Hf5Fe4Cu in P4/mmm
functional: DFT-HSE06
remark: doubtful: it includes the strain energy of another functional's geometry
formation energy from the elements: 0.07 eV/atom

manganese tin selenide (MnSnSe4), neutral Se vacancy (next to 1 Mn and 2 Sn) in a sheet, simulation box of 36 atoms
functional: DFT-r2SCAN
workfunction: 5.33 eV

intermetallic TaRhNi2 in No. 38, neutral C interstitial defect, relative to the pure elements, supercell of 32 atoms
functional: N12
remark: doubtful: it includes the strain energy of another functional's geometry
E_f: 1.27 eV

barium nickel oxide (BaNiO3) in No. 186, W replacing Ni, site fraction 1/6
functional: PBEsol+U
total spin magnetic moment of the cell: 2.001 Bohr magnetons
largest single-site spin moment (m_max): 1.673 Bohr magnetons

lanthanum tungsten molybdenum carbide (La2WMoC3) in No. 8, (010) surface plane, slab thickness = 8.5 Å
functional: r²SCAN+SOC
workfunction: 2.83 eV

intermetallic TiTa2W2Mo4(100) surface in No. 12, slab thickness = 19.2 Å
functional: vdW-DF
remark: doubtful: it includes the strain energy of another functional's geometry
surface energy σ: 3.01 J m-2

NaH4O2I in No. 2
functional: DFT-HSE06
a: 5.980 angstrom
cell length b: 7.226 angstrom
c lattice constant: 7.203 angstrom

NbSn2S6 in C2/m
functional: SOGGA
DOS near EF (about ±0.2 eV): 0.233 states/eV per atom

Ba7Sr4Ca in P-3m1, La substituting for Sr (site 1 of 2), 1 in 16
functional: B3LYP
remark: doubtful
calculated largest Eg near the Fermi energy: 0.457 eV
calculated occupied-unoccupied gap: 0.457 eV
total spin magnetic moment of the cell: 3 Bohr magnetons
largest single-site spin moment (m_max): 0.092 Bohr magnetons

1T-HfSe2 in P-3m1, sheet, 4 layers
functional: LDA+SOC
ionization potential (IP): 5.51 eV

intermetallic HfRuPdGa(100) surface in No. 119, slab thickness = 8.4 Å
functional: DFT-HSE06
DOS near EF (about ±0.2 eV): 0.389 states/eV per atom

intermetallic AgAl in No. 123
functional: vdW-DF
calculated energy gap: 0.00 eV

intermetallic Ru2CoNiAl4(100) surface in No. 139, slab thickness = 10.4 Å
functional: DFT-HSE06
workfunction: 4.80 eV

TiPt3S3Se5 in Cm
functional: r²SCAN+D3(BJ)
a: 23.03 angstrom
cell length b: 3.607 angstrom
c lattice constant: 6.140 angstrom
density: 7.519 g/cc
mean NN distance: 2.432 angstrom
lattice parameter β (conventional cell): 103.2 degrees

gallium aluminum arsenide (Ga3Al4As7) in No. 44, Te replacing As (site 2 of 4), site fraction 1/14
functional: DFT-PBEsol
calculated largest Eg near the Fermi energy: 1.093 eV
calculated occupied-unoccupied gap: 0.000 eV

intermetallic Sc3PdNi2(110) surface in No. 123, slab thickness = 4.5 Å
functional: WC
DOS near EF (about ±0.2 eV): 0.712 states/eV per atom

LaPtGeSi in No. 11, As replacing Ge, site fraction 1/8
functional: DFT-HSE06
ΔE_sub: -0.49 eV

calcium vanadium oxide (CaV2O5) in No. 59, Cr replacing vanadium, site fraction 1/8
functional: DFT-HSE06
remark: not the ground state; doubtful: it includes the strain energy of another functional's geometry
ΔE_sub: 2.78 eV

Pt2Si in P31m, Cr substituting for Pt (4-fold site), 1 in 18
functional: DFT-HSE06
remark: doubtful: it includes the strain energy of another functional's geometry
ΔE_sub: 1.15 eV

Zr2Ni3CuGa2 in P3m1, (11-20) surface, 4.1 Å film
functional: DFT-HSE06
remark: doubtful: it includes the strain energy of another functional's geometry
surface energy σ: 1.90 J m-2

In2BiTe in Cmcm, (001) surface, 9.2 Å film
functional: DFT-PBEsol
DOS near EF (about ±0.2 eV): 0.347 states/eV per atom

beryllium zinc selenide (Be2ZnSe3) in No. 9, (010) surface plane, slab thickness = 16.9 Å
functional: HSEsol
calculated energy gap: 3.28 eV

cesium magnesium chloride (Cs2MgCl4) in No. 139
functional: DFT-HSE06
compression modulus: 18 GPa

ruthenium silicide (Ru2Si) in No. 12
functional: rMS-RPBEl
DOS near EF (about ±0.4 eV): 0.636 states/eV per atom

ordered Sn0.25Ge0.75 in No. 8
functional: DFT-PBEsol
DOS near EF (about ±0.4 eV): 0.087 states/eV per atom

zirconium cobalt germanide (ZrCoGe) in No. 129, (001) surface plane, slab thickness = 12.8 Å
functional: DFT-r2SCAN
workfunction: 2.99 eV

intermetallic TaCo5Al4 in No. 123
functional: DFT-r2SCAN
formation energy from the elements: -0.47 eV/atom

niobium vanadium nitride (NbVN2) in No. 44, (100) surface plane, slab thickness = 8.5 Å
functional: DFT-PBEsol
workfunction: 4.04 eV

iron palladium boride (Fe7PdB4) in No. 38, well-separated dopants
functional: HSEsol
remark: doubtful: it includes the strain energy of another functional's geometry
pair interaction energy (negative = attractive): -0.023 eV

Au in No. 225, substitutional Ru dopant, site fraction 1/27
functional: DFT (LDA)
DOS near EF (about ±0.4 eV): 0.451 states/eV per atom

TlSe-type InGaTe2 in I4/mcm, Ni substituting for Ga, 1 in 8
functional: B3PW91
remark: doubtful
total spin magnetic moment of the cell: 1 Bohr magnetons

Al4PAsSb2 in R3m, Zn substituting for Al (next to 1 As and 3 P), 1 in 16
functional: PET-OMat-S (machine-learned potential)
ΔE_sub: 0.54 eV